Within DFT-PBEsol, In-doped wurtzite GaN with In on 8.33% of cation sites ((0001) thin film under -3% biaxial strain, one quasirandom Ga44In4N48 supercell) (remark: not checked against measurements) is found to have a piezoelectric coupling coefficient k_t^2 of 0.6 %.
Within ωB97M-V/SMD//B3LYP-D4 with no outer waters, [In(C6H4O2)2(H2O)2]− in water (octahedral, singlet, ligand bound by 4 phenolic O; ligand, in any protonation state: catecholate) is found to have a Wiberg bond order from In to the ligand's phenolic O of 0.43 and an In–OH₂ bond order (Wiberg) of 0.22.
The reaction Cl* + H* → HCl(g) (recombinative desorption) at the two atoms of one dimer (Si-Cl and Si-H) on Si(001)-(2×1) with H on the surrounding sites and one subsurface Ga atom right under the reaction site (surface cell area 2.36 nm²) was studied in rev-vdW-DF2//r²SCAN+rVV10 (remark: r2SCAN+rVV10 missed its lab check on barriers), where its activation energy barrier (E_a) equals 2.15 eV, its reverse reaction barrier relative to the adsorbed product state equals 0.08 eV and its overall barrier height, largest energy difference between any state and a later, higher one, counting desorption equals 2.26 eV.
one Ag atom on free-standing monolayer h-BN with a four-atom hole (one B and its three neighbours) was studied in rev-vdW-DF2 on r²SCAN+rVV10 geometries (remark: the same calculation in r2SCAN+rVV10 missed its lab check), where its E_bind at the most favourable binding site, free-atom reference, positive when bound equals 0.57 eV, its E_TS − E_free atom for penetration through the sheet equals -0.58 eV, its relative energy of the deepest site (zero: adatom on pristine sheet) equals -0.39 eV and its saddle-point energy for permeation through the sheet, relative to an adatom on the pristine sheet equals -0.40 eV.
gaseous GeHEt (name: ethylhydridogermanium) was studied in binary-encounter-Bethe (BEB) theory on Hartree-Fock orbitals with an ωB97M-V threshold (remark: not checked against measurements), where its total cross section for ionization by electron impact at 70 eV equals 9.98 Å², its total cross section for ionization by electron impact at 100 eV equals 9.38 Å², its total cross section for ionization by electron impact at 200 eV equals 7.08 Å², its total cross section for ionization by electron impact at 500 eV equals 3.99 Å² and its total cross section for ionization by electron impact at 1000 eV equals 2.38 Å².
Within HISS, one added water molecule (whole or as two hydroxyls) in amorphous InGaZnO4 of low density (4.75 g/cm³) (at a site beside a void where it rests at charge 0 as two hydroxyls, with O bonded to Zn at 2.03 Å, Zn at 2.07 Å, In at 2.20 Å, and O bonded to Zn at 1.95 Å, In at 2.19 Å, Fermi level at the conduction band minimum, against water vapour) (remark: a learned potential made the glass; not checked against measurements, and a related check on crystals missed; without dispersion; one site in one model; includes a lasting rearrangement of the glass) is found to have a formation energy in charge state 0 of -1.46 eV.
wurtzite Al0.67Sc0.33N with In on 4.17% of the cation sites (stress-free, one quasi-random Al30Sc16In2N48 cell) was studied in DFT-r2SCAN, where its √(C_33^D/ρ) equals 8.51 km s⁻¹.
One N2 molecule in Si30C10O55H30 model of organosilicate glass (SiCOH) with a methyl-to-silicon ratio of 1:3 (solute at rest in its lowest-energy site in one amorphous cell, centred 2.64 Å from the nearest atom of the solute-free host, minimum solute–host separation r(N–H) = 2.83 Å) was studied in r²SCAN+rVV10 (remark: the glass is a bond-switching model), where its highest harmonic normal-mode frequency of the gas species with the glass network fixed equals 2490 cm^-1, its 2nd highest harmonic normal-mode frequency of the gas species with the glass network fixed equals 100 cm^-1, its harmonic wavenumber ν̃ of the 3rd highest guest mode in a rigid glass matrix equals 80 cm^-1, its ω_harm of the guest (4th highest mode, fixed host) equals 60 cm^-1, its ω_harm of the guest (5th highest mode, fixed host) equals 50 cm^-1 and its ω_harm of the guest (6th highest mode, fixed host) equals 40 cm^-1.